DFT results

Within r²SCAN+rVV10, the reaction SiH3CH3(g) → SiH2CH3* + H* (dissociative adsorption) at two bonded surface atoms (bare Si and bare Si) on Si(110) surface with its remaining dangling bonds terminated by H (1.25 nm² cell) (remark: this method missed its lab check on barriers) is found to have an Ea from the adsorbed state of 0.36 eV, a ΔETS with reactants at infinite separation as reference of -0.15 eV, an activation energy for the back reaction of 2.25 eV and an overall barrier height, largest energy difference between any state and a later, higher one of 0.36 eV.

The etch step (*O)2SiF(OH) + HF(g) + H2O(g) → (*O)SiF2(OH) + *OH + H2O(g) (HF breaking the Si-O back bond, with H2O as the proton's relay) on α-quartz SiO2(0001) with 9.7 geminal silanols per nm² (1.44 nm² cell) was studied in ωB97M-V//r²SCAN+rVV10 (remark: r2SCAN+rVV10 missed its lab check on barriers; a higher saddle may lie on the way; the saddle covers only a later part of the step), where its Ea from the adsorbed state equals 1.38 eV and its saddle-point energy relative to the separated reactants equals 0.44 eV.

The reaction N-H* + MoO2(acac)2 → N-MoO2(acac)* + Hacac (MoO2(acac)2 = bis(acetylacetonato)dioxomolybdenum) at a full inhibitor layer of acetylacetone (enol) (bound by Hacac + NH2* → C5H7O2* + NH3; 3.4 per nm²) on a-Si3N4 slab terminated by NH2 (4.3 nm⁻²) and NH (4.3 nm⁻²) (1.16 nm² cell) was studied in r²SCAN+rVV10 (remark: not checked against measurements; crowded by its periodic images; from a constrained structure, not a true saddle; its edge-sharing tetrahedra may be unusually reactive; one patch of a glass that a learned potential made; the slab has a lower form), where its activation barrier relative to the adsorbed state equals 4.61 eV.

Within HSE06-D3(BJ)//r²SCAN+rVV10, the reaction SiH3Me → SiH2Me* + H* (SiH3Me = methylsilane) on Ge(100)-(2×1), with one H on each dimer atom (1.28 nm² cell) (remark: r2SCAN+rVV10 missed its lab check on barriers) is found to have an activation barrier relative to the adsorbed state of 1.93 eV and a ΔE‡ relative to the separated reactants of 1.55 eV.

Within r²SCAN+rVV10, the reaction BCl3 → BCl2* + Cl* on amorphous HfO2 surface bearing 6.7 OH groups per nm² (1.19 nm² cell) (remark: this method missed its lab check on barriers; includes a surface proton's move; one patch of a glass that a learned potential made; other bonds change too) is found to have an activation barrier relative to the adsorbed state of 0.12 eV.

The reaction Si2H6(g) + H* → SiH3* + SiH4(g) (exchange with a surface group; the two bonds swap partners) at a surface Ge atom next to Ge on Si(001) surface with a 2×1 surface unit cell and H termination (2.36 nm² cell) was studied in r²SCAN+rVV10 (remark: not checked against measurements), where its Ea from the adsorbed state equals 2.22 eV, its ΔETS with reactants at infinite separation as reference equals 1.89 eV, its reverse barrier from the adsorbed products equals 2.50 eV and its overall energy barrier including desorption (largest rise from any state to a later one) equals 2.22 eV.